First-principles data

HSE06 run on chalcopyrite CdSnP₂, +2% biaxial strain in the (100) plane finished: computed minimum vertical band gap = 1.067 eV, directionally averaged hole effective mass (harmonic mean) = 0.175 mₑ, strain energy = 5.252 meV per atom, average in-plane stress (σ_xx + σ_yy)/2 (tensile > 0) = 1.708 GPa [experiment: unstrained CdSnP2 (chalcopyrite, I-42d): band gap = 1.15 eV]
BLYP run on tetragonal Hf₂Ni₂GaBi in P-4m2, tetragonal, on the lattice of Hf2Pt2GaBi (remark: doubtful: the gap is so narrow that the bands may be crossed or inverted) finished: computed minimum vertical band gap = 0.124 eV
Hartree-Fock run on hexagonal AgAlO₂ in P6₃/mmc, hexagonal, +2.4% shear strain between [11-20] and [1-100] finished: computed minimum vertical band gap = 11.82 eV
AM05 run on tetragonal Al₂SSe₂ in I4₁md, tetragonal finished: computed minimum vertical band gap = 2.744 eV
r²SCAN run on monoclinic ScAg₂BiS₄ in P2/m, monoclinic finished: computed minimum vertical band gap = 1.639 eV
HSE06 run on orthorhombic PbSnS₂ in Amm2, orthorhombic, +2% biaxial strain in the (001) plane (remark: doubtful: the k-points may have missed a band edge, or a crossing of bands) finished: computed minimum vertical band gap = 1.717 eV
DD-r2SCANH run on monoclinic C₃H₅N₃O₄ in Cc, monoclinic, at 6 GPa finished: computed minimum vertical band gap = 6.313 eV
MN12-SX run on cubic NaBa₄Ta₃O₁₂ in Im-3m, cubic finished: computed minimum vertical band gap = 4.870 eV
HSE06 run on tetragonal Ba₄SbTe₂Br in I4/mmm, tetragonal finished: computed minimum vertical band gap = 1.266 eV, VRH shear modulus G = 16.07 GPa, Young's modulus E in the Hill approximation = 40.23 GPa, elastic stiffness constant C11 = 68.62 GPa, elastic stiffness constant C12 = 9.06 GPa, elastic stiffness constant C13 = 9.25 GPa
HSE06 run on cubic TiRuAl₂ in F-43m, cubic, +0.75% biaxial strain in the (111) plane finished: computed minimum vertical band gap = 0.854 eV, directionally averaged hole effective mass (harmonic mean) = 0.519 mₑ, strain energy = 1.624 meV per atom, average in-plane stress (σ_xx + σ_yy)/2 (tensile > 0) = 2.892 GPa
GW (G0W0@HSE06) run on alpha-Bi₂O₃ in P2₁/c, monoclinic, +2% uniaxial strain along [100] finished: computed minimum vertical band gap = 3.705 eV [experiment: unstrained Bi2O3 (β, tetragonal, P-421c): band gap = 2.58 eV]
r2SCAN+D3(BJ) run on monoclinic C₂H₈FN₄O₄P in Cc, monoclinic, at 4.5 GPa finished: computed minimum vertical band gap = 5.417 eV